AlN, Pt substituting for Al (PtAl), charge 0, spin 3/2, about C3v symmetry, nucleus: Al with 4 N at 1.88 to 1.89 Å, 3.14 Å from the atom with the most spin, mean of 3 alike by HSE06 (remark: the isotropic part lacks core polarization) -> isotropic ²⁷Al hyperfine coupling a 0.03 MHz, axial ²⁷Al hyperfine coupling b (A∥ = a + 2b) 0.48 MHz